First-principles data

We ran r²SCAN on r²SCAN+rVV10 geometries on the adsorbed product of the step N-H* + Si2Cl6 → N-Si(SiCl3)Cl2* + HCl (SiCl3 = trichlorosilyl) on α-cristobalite SiO2(101) with 4.9 NH2 per nm² (coverage 0.61 per nm²) (remark: one of several forms of this termination; the surface is metastable, as it has a lower form; the product may have lower forms) and found that its adsorbate-induced VL shift vs. the surface before adsorption is 0.63 eV.
We ran r²SCAN on r²SCAN+rVV10 geometries on reacted XeF2 (split into Xe (with no bond to the surface) and 2 × F (on Hf)) on hydroxylated m-HfO2(-111) surface with terminal OH, bridging OH and H2O coverages of 2.3, 2.3 and 2.3 nm⁻² (adsorbate coverage of 0.76 per nm²) (remark: other products may be lower) and found that its adsorbate-induced VL shift vs. the surface before adsorption is 0.07 eV.